{"formula": "AlMe2Cl adsorbed on fluorinated β-Ga2O3(010), with 2.9 terminal F and 8.7 bridging F per nm²", "case": "coverage 0.73 per nm², reacted: split into AlCH3 (on F and O), CH3 (on Ga) and Cl (on Ga), 1 Al-C and 1 Al-Cl bonds opened", "xc": "rev-vdW-DF2//r2SCAN+rVV10", "remark": "not checked against measurements; counts from the monomer, though the vapour can be largely dimers; the surface is metastable, as it has a lower form; other products may be lower", "reactive adsorption energy from the gas (negative if exothermic) [eV]": -3.15}
{"formula": "gas-phase reaction Mo(NMe2)6 → Mo(NMe2)5 + NMe2", "xc": "ωB97M(2)//PBE0-D3(BJ)", "remark": "not checked against measurements", "bond dissociation enthalpy at 298 K [kJ/mol]": 208.8}